Task: estimate the DFT-PBEsol result for LaBi2 [No. 64] (+1% biaxial strain in the (010) plane).
Answer: strain energy per atom 1.895 meV atom⁻¹ and average in-plane stress (tensile positive) 1.045 GPa

Task: estimate the DFT-PBEsol result for LaB3C3 [No. 160].
Answer: volume per atom 9.8 Å3/atom

Q: What does DFT-PBEsol give for a two-dimensional (2D) nanosheet of NbTe2 (niobium ditelluride)?
A: The electron work function is 5.05 eV.

Task: estimate the DFT-r2SCAN result for Cd3Be3S5Se [No. 156] (+2% uniaxial strain along [0001], other dimensions held).
Answer: mh* (harmonic average over directions) 0.601 m_e, strain energy per atom 3.629 meV atom⁻¹ and uniaxial stress (+ tensile, − compressive) 3.112 GPa

Task: estimate the HSE06@PBE result for Sr2ZrSnO6 [No. 87] (+1.6% uniaxial strain along [001], other dimensions held).
Answer: calculated E_gap 5.87 eV

Q: What does HSE06@PBE give for SnGe2SiO8 [No. 65]?
A: The calculated E_gap is 3.66 eV.

Task: estimate the vdW-DF2 result for BiCrS2Br2 [No. 25] (+1.2% uniaxial strain along [010]).
Answer: net magnetization 0.50 Bohr magnetons per atom

Q: What does PBE+U give for Rb2KCo2O4 [No. 43]?
A: The ΔEf is -1.42 eV atom⁻¹.

Task: estimate the DFT (LDA) result for ReSTe [No. 187] (at 2 GPa).
Answer: electronic density of states near the Fermi level (within about 0.2 eV) 0.869 states/eV per atom

Q: What does PBEsol+D3(BJ) give for In2SeS [No. 164] (+0.5% biaxial strain in the (0001) plane)?
A: The calculated lowest direct bandgap is 0.497 eV.

Task: estimate the DFT-PBE result for CoZnGe4 [I4/mcm].
Answer: ΔEf 0.03 eV atom⁻¹

Q: What does DFT-PBEsol give for Li3YBr6 (lithium yttrium bromide) [No. 225]?
A: The calculated E_gap is 2.95 eV.